DFT results

One impact of a neutral 25 eV Ar atom on bare (-111)-oriented monoclinic HfO2 surface (incident along the normal, aimed at a point 0.1 Å from the highest Hf atom, on a line that passes 1.69 Å from O at the top and 0.10 Å from Hf 0.9 Å below the top, slab at 0 K, at the moment of the greatest force on the projectile) was studied in r2SCAN molecular dynamics (remark: the total energy wasn't well conserved; one trajectory, not a mean), where its projectile kinetic energy Ek equals 0.38 eV.
Within r2SCAN molecular dynamics, one impact of a neutral 25 eV Ar atom on initially bare TiN(100), after adding 8.4 O per nm² (incident along the normal, aimed at a point 0.1 Å from the highest Ti atom, on a line that passes 0.10 Å from Ti at the top and 1.90 Å from O 0.2 Å above the top, slab at 0 K, depths below the host's highest atom, negative above it) (remark: one trajectory, not a mean) is found to have a projectile kinetic energy at 1.2 fs of 25.02 eV, a projectile kinetic energy at 7.1 fs of 25.02 eV, a projectile kinetic energy at 13 fs of 25.02 eV, a projectile kinetic energy at 18.9 fs of 24.40 eV, a projectile kinetic energy at 24.9 fs of 17.21 eV and a projectile kinetic energy at 28.7 fs of 5.54 eV.
Within r2SCAN molecular dynamics, one impact of a neutral 25 eV F atom on dimerized Si(100) (2×1) with a single F chemisorbed on every dimer atom (incident along the normal, aimed at a point 0.1 Å from the highest Si atom, on a line that passes 0.59 Å from F 1.5 Å above the top and 0.10 Å from Si at the top, slab at 0 K, depths below the host's highest atom, negative above it) (remark: one trajectory, not a mean) is found to have a projectile kinetic energy at 0.6 fs of 25.24 eV, a projectile kinetic energy at 4.5 fs of 25.16 eV, a projectile kinetic energy at 8.5 fs of 24.04 eV, a projectile kinetic energy at 12.8 fs of 14.87 eV, a projectile kinetic energy at 16.9 fs of 9.65 eV and a projectile kinetic energy at 18.7 fs of 10.20 eV.
Within r2SCAN molecular dynamics, one impact of a neutral 15 eV Ar atom on Cl-covered Si0.5Ge0.5(100)(2×1) (two Cl per dimer, one on each atom) (incident along the normal, aimed at a point 0.1 Å from the highest atom, which is Cl, on a line that passes 0.10 Å from Cl 2.0 Å above the top and 0.75 Å from Ge at the top, slab at 0 K, depths below the host's highest atom, negative above it) (remark: one trajectory, not a mean) is found to have a projectile kinetic energy at 81 fs of 1.38 eV.